Simulation summary

| Formula | Space group | Functional | Remark | Result |
|---|---|---|---|---|
| tetragonal LaY4Au5 | P4/mmm, #123 | PET-OMat-S (machine-learned potential) | - | Hill shear modulus 25.15 GPa; VRH Young's modulus 68.16 GPa; C11 109.5 GPa; C12 61.74 GPa; C13 62.98 GPa; C33 111.8 GPa |
| triclinic BaSiTe3 | P-1, #2 | MACE-MPA-0+D3(BJ) (machine-learned potential) | - | Hill shear modulus 9.91 GPa; VRH Young's modulus 26.31 GPa; Poisson's ratio from the Hill-averaged bulk and shear moduli 0.328; vL (polycrystal) 2.709 km/s; aggregate shear-wave velocity VS 1.371 km/s; θD^el 140.5 K |
| tetragonal Ag2Cu3 | I4/mmm, #139 | PET-OMAD-S (machine-learned potential) | - | Hill shear modulus 33.41 GPa; VRH Young's modulus 92.52 GPa; C11 172.0 GPa; C12 100.8 GPa; C13 129.4 GPa; C33 139.0 GPa |
| Sr3LiPd3 | Cmcm | PET-MAD-S 1.6 (machine-learned potential) | - | Hill shear modulus 18.68 GPa; VRH Young's modulus 49.36 GPa; highest zone-center phonon frequency of the computed cell 353.1 cm-1; Poisson's ratio from the Hill-averaged bulk and shear moduli 0.322; vL (polycrystal) 3.580 km/s; aggregate shear-wave velocity VS 1.836 km/s |
| tetragonal V8Pt | I4/mmm, #139 | PET-OMat-S (machine-learned potential) | - | Hill shear modulus 56.18 GPa; VRH Young's modulus 153.4 GPa; C11 291.3 GPa; C12 133.1 GPa; C13 151.2 GPa; C33 260.4 GPa |
| cubic Fr2CoF6 | Fm-3m, #225 | DFT (PBEsol) | doubtful | Hill shear modulus 6.62 GPa; VRH Young's modulus 17.74 GPa; C11 26.76 GPa; C12 14.17 GPa; C44 6.85 GPa; Poisson's ratio from the Hill-averaged bulk and shear moduli 0.339 |
| monoclinic Be2Ge2P3Sb | C2, #5 | SevenNet-l3i5 (machine-learned potential) | - | Hill shear modulus 35.87 GPa; VRH Young's modulus 93.24 GPa; Poisson's ratio from the Hill-averaged bulk and shear moduli 0.300; vL (polycrystal) 5.566 km/s; aggregate shear-wave velocity VS 2.976 km/s; θD^el 368.5 K |
| trigonal SiGeBi2Te6 | P31m, #157 | rev-vdW-DF2 | - | Hill shear modulus 12.03 GPa; VRH Young's modulus 30.52 GPa; highest zone-center phonon frequency of the computed cell 387.3 cm-1; excess enthalpy over a mechanical mixture of P-31m SiBiTe3 and P-31m GeBiTe3 0.419 meV atom⁻¹; Poisson's ratio from the Hill-averaged bulk and shear moduli 0.269 |
| PdAu2In | I-4m2 | PET-OMAD-S (machine-learned potential) | - | Hill shear modulus 27.87 GPa; VRH Young's modulus 78.64 GPa; C11 169.8 GPa; C12 135.9 GPa; C13 134.1 GPa; C33 171.4 GPa |
| cubic Ti6Ga2O | Fm-3m, #225 | DFT (PBEsol) | - | Hill shear modulus 50.38 GPa; VRH Young's modulus 135.8 GPa; C11 174.3 GPa; C12 135.6 GPa; C44 93.45 GPa; Poisson's ratio from the Hill-averaged bulk and shear moduli 0.348 |
| monoclinic La3InSn3 | C2/m, #12 | PET-OMat-S (machine-learned potential) | - | Hill shear modulus 26.35 GPa; VRH Young's modulus 67.65 GPa; Poisson's ratio from the Hill-averaged bulk and shear moduli 0.284; vL (polycrystal) 3.579 km/s; aggregate shear-wave velocity VS 1.967 km/s; θD^el 208.0 K |
| GaAl3SbPAs2 | Amm2 | PET-OMat-S (machine-learned potential) | - | Hill shear modulus 36.35 GPa; VRH Young's modulus 91.35 GPa; highest zone-center phonon frequency of the computed cell 382.2 cm-1; excess enthalpy over a mechanical mixture of Amm2 GaAl3P2As2 and Amm2 GaAl3Sb2As2 11.80 meV atom⁻¹; Poisson's ratio from the Hill-averaged bulk and shear moduli 0.256; empirical Vickers hardness estimate 5.490 GPa |